| crystal | space group | system | theory | remark | result |
|---|---|---|---|---|---|
| wadsleyite (magnesium orthosilicate) | Imma | Na at an interstitial site | r²SCAN | may include the filling of a band | interstitial sodium binding energy -5.23 eV; insertion voltage V_ins (one Na atom added) -5.23 V |
| MgHg2Te3 | Cc | interstitial Na | r2SCAN+rVV10 | - | interstitial sodium binding energy 0.48 eV; insertion voltage V_ins (one Na atom added) 0.48 V; excess volume of the cell with one added Na atom over the pristine cell 23.2 Å^3; difference in total cell magnetic moment (with minus without one interstitial Na atom) 0.00 μ_B |
| SrAl2O4 (strontium aluminate) | P2_1 | Na at an interstitial site | r²SCAN | may include the filling of a band | interstitial sodium binding energy -1.84 eV; insertion voltage V_ins (one Na atom added) -1.84 V |
| Mg2InSbN4 | Pmn2_1 | Na at an interstitial site | r²SCAN | may include the filling of a band | interstitial sodium binding energy -2.03 eV; insertion voltage V_ins (one Na atom added) -2.03 V |
| magnesium aluminum oxide MgAl6O10 | Cm | Na at an interstitial site | r²SCAN | may include the filling of a band | interstitial sodium binding energy -1.51 eV; insertion voltage V_ins (one Na atom added) -1.51 V |
| MgB7 (magnesium heptaboride) | Imma | Na at an interstitial site | r²SCAN | with one Mg atom pushed out of its site, may include the filling of a band, with the framework broken | interstitial sodium binding energy -3.24 eV |
| barium cobalt manganese oxide Ba5Co4MnO14 | P2_1 | Na at an interstitial site | r2SCAN+U | - | interstitial sodium binding energy 1.05 eV; insertion voltage V_ins (one Na atom added) 1.05 V; excess volume of the cell with one added Na atom over the pristine cell 12.1 Å^3; difference in total cell magnetic moment (with minus without one interstitial Na atom) -1 μ_B |
| RbFe2P2 | I4/mmm | interstitial Na | r²SCAN | may include the filling of a band | interstitial sodium binding energy -0.99 eV; insertion voltage V_ins (one Na atom added) -0.99 V |
| Lu2W3O12 (lutetium tungstate) | Pbcn | Na at an interstitial site | r²SCAN | - | interstitial sodium binding energy 0.18 eV; insertion voltage V_ins (one Na atom added) 0.18 V; excess volume of the cell with one added Na atom over the pristine cell 2.1 Å^3; difference in total cell magnetic moment (with minus without one interstitial Na atom) 1 μ_B |
| Gd2ZrO5 | Cmcm | interstitial Na | r²SCAN | may include the filling of a band | interstitial sodium binding energy -1.05 eV; insertion voltage V_ins (one Na atom added) -1.05 V |
| Sc2(CN2)3 | R-3c | interstitial Na | r²SCAN | may include the filling of a band | interstitial sodium binding energy 0.32 eV; insertion voltage V_ins (one Na atom added) 0.32 V |
| Sc2O3 (scandium oxide) | R-3c | Na at an interstitial site | SCAN | may include the filling of a band | interstitial sodium binding energy -2.66 eV; insertion voltage V_ins (one Na atom added) -2.66 V |
| barium niobium oxide Ba4Nb2O9 | P6_3/m | Na at an interstitial site | r²SCAN | - | interstitial sodium binding energy -1.39 eV; insertion voltage V_ins (one Na atom added) -1.39 V; excess volume of the cell with one added Na atom over the pristine cell -2.1 Å^3; difference in total cell magnetic moment (with minus without one interstitial Na atom) 1 μ_B |
| scandium iridium oxide ScIrO4 | P2_1/c | Na at an interstitial site | r²SCAN | may include the filling of a band | interstitial sodium binding energy 0.64 eV; insertion voltage V_ins (one Na atom added) 0.64 V |
| tin germanide SnGe7 | P-43m | Na at an interstitial site | r²SCAN | - | interstitial sodium binding energy -0.81 eV; insertion voltage V_ins (one Na atom added) -0.81 V; excess volume of the cell with one added Na atom over the pristine cell 23.0 Å^3; difference in total cell magnetic moment (with minus without one interstitial Na atom) 0.00 μ_B |